monoclinic V6Ti2C4AsP3 in Cm, monoclinic was studied in r²SCAN, where its enthalpy of formation equals -0.87 eV atom⁻¹.

Mg5S4Te in I-4 was studied in r²SCAN, where its enthalpy of formation equals -1.51 eV atom⁻¹.

tetragonal AuPt4Mn5 in P4/mmm, tetragonal was studied in r2SCAN+rVV10 (remark: not the ground state), where its enthalpy of formation equals -0.61 eV atom⁻¹.

Within HSE06, orthorhombic IrRuLaAsP in C222, orthorhombic is found to have an enthalpy of formation of -1.07 eV atom⁻¹.

Within PET-MAD-S 1.6 (machine-learned potential), hexagonal CsClF2 in P63/mmc, hexagonal is found to have an enthalpy of formation of -1.81 eV atom⁻¹.

Within r²SCAN, rhombohedral OsLiSb2O6 in R3, rhombohedral (remark: doubtful: it includes the strain energy of another functional's geometry) is found to have an enthalpy of formation of -1.30 eV atom⁻¹.

triclinic Bi2SO5 in P1, triclinic was studied in PBEsol, where its enthalpy of formation equals -1.34 eV atom⁻¹.

La2Cu6Al in P-3m1 was studied in MS-PBEl (remark: doubtful: it includes the strain energy of another functional's geometry), where its enthalpy of formation equals -0.17 eV atom⁻¹.

Within optB88-vdW, orthorhombic AlAg3La2 in Fmmm, orthorhombic (remark: doubtful: it includes the strain energy of another functional's geometry) is found to have an enthalpy of formation of -0.37 eV atom⁻¹.

tetragonal Ag5Ta in P4/mmm, tetragonal was studied in PBEsol, where its enthalpy of formation equals 0.12 eV atom⁻¹.

Within r²SCAN, ScSbRu2O6 in C2/m is found to have an enthalpy of formation of -1.31 eV atom⁻¹.

Within PBEsol, monoclinic TaAl2C2 in C2/c, monoclinic is found to have an enthalpy of formation of 0.03 eV atom⁻¹.